Simulation summary

Task: estimate the r2SCAN+SOC result for tetragonal FeAlPb (I4mm).
Answer: density of states within about 0.2 eV of the Fermi level 0.525 states/eV per atom, largest spin moment on one atom 2.646 μB and largest orbital moment on one atom, in size 0.080 μB

Task: estimate the r²SCAN result for tetragonal MnPt$_6$In (P4/mmm) (+1.8% [110]/[001] shear strain).
Answer: density of states within about 0.2 eV of the Fermi level 0.755 states/eV per atom, spin polarisation near the Fermi level 14.28 %, largest spin moment on one atom 4.046 μB, energy relative to the unstrained cell 1.381 meV/atom and shear stress 1.576 GPa